Simulation summary

[HSE06 hybrid DFT] Si-for-C substitution in the near-interface region of SiO2 on polar-oriented 4H-SiC, C-terminated (000-1) 4H-SiC/SiO2 interface 2, site 0.4 Å from it on the 4H-SiC side, bonded to 4 Si (remark: one site in one model; this method missed its lab check): trap energy E_T − E_V for the +1/0 transition, with E_V of 4H-SiC = 0.37 eV, energy of the 4H-SiC CBM above the +1/0 transition level = 2.76 eV, defect level (+1/0) above E_V of a-SiO2 = 2.72 eV, energy from the +1/0 transition level up to the amorphous SiO2 CBM = 4.75 eV